Si_Ti in an amorphous-Al<sub>2</sub>O<sub>3</sub> stack between TiN(001) electrodes carrying 5.2×10¹⁴ additional O per cm², interface 1, 1.0 Å from the electrode's outermost plane, site bonded to 5 N and 1 O, 8.6×10¹³ /cm² by HSE06 hybrid DFT (remark: one site in one model; the defect moves or rebonds away from this site; a hybrid's energy for a metal is a doubtful reference; not checked against measurements) => formation energy at the electrode's Fermi level (against Si and hcp Ti) 3.03 eV
the reaction Ru(C2H5)Cp(CO)2* → Ru(C2H4)Cp(CO)2* + H* on Ru(10-15) precovered with 8.9 CO per nm², 1.69 nm² cell by harmonic transition-state theory on optB88-vdW//rev-vdW-DF2 (remark: the same calculation in rev-vdW-DF2 missed its lab check on clean surfaces' barriers; may be too fast, as any rise to the separated fragments isn't counted) => log10 of the forward rate constant in s⁻¹ (200 °C) 1.7, log10 of the forward rate constant in s⁻¹ (300 °C) 3.6, log10 of the forward rate constant in s⁻¹ (400 °C) 4.9
gallium(III) arsenide (GaAs), Ta atom occupying a Ga lattice site (Ta<sub>Ga</sub>), net magnetization 0 μB (q = +2), 1 μB (q = +1) by HISS (remark: such values missed their lab check) => emission width at 0 K (electron capture at charge +2) 0.14 eV
gas-phase protonolysis TS for BCl<sub>3</sub> + HBr → BBrCl<sub>2</sub> + HCl, via the spin-singlet route by ωB97X-D3(BJ) => B-Cl distance (breaking bond) 1.98 Å, B-Cl Mayer bond order (breaking bond) 0.83, H-Br distance (breaking bond) 1.69 Å, H-Br Mayer bond order (breaking bond) 0.48, B-Br distance (forming bond) 2.17 Å, B-Br Mayer bond order (forming bond) 0.80